crystal; case; functional; remark; shift of the vacuum level from the unmodified surface, relative to the potential deep in the slab [eV]
α-quartz SiO2(0001) with 9.7 F per nm², after adsorbing 5.6 HF per nm²; 1.44 nm² cell; rev-vdW-DF2//r2SCAN+rVV10; a rebuilt layer, which a real surface needn't reach; 0.29
4H-SiC(112̄0) with 1.9 Br per nm² adsorbed onto the initially bare surface; periodic surface cell, 1.07 nm² in area; RPBE//r2SCAN+rVV10; r2SCAN+rVV10 missed its lab check on level shifts; 0.04